Calculated properties

Ga diffusion along the Σ3(111)[1-10] symmetric tilt GB in fcc Cu | DFT-r2SCAN (remark: this method missed its lab check) | energy of the substitutional Ga above the most stable state of Ga there: 0.00 eV | energy of the pair of substitutional Ga and a vacancy on Cu sites above the most stable state of Ga there: 1.04 eV